DFT results

formula, symmetry, case, method, calculated maximum bandgap in the neighbourhood of the Fermi energy [eV], calculated E_gap (HOMO-LUMO) [eV], experimental value
chalcopyrite ZnSiAs₂, "I4̄2d, #122", "germanium substitutional on silicon, 1 in 8", DFT-HSE06, 1.723, 1.723, "undoped ZnSiAs2 (chalcopyrite, I-42d): band gap 1.7 eV (300 K, direct)"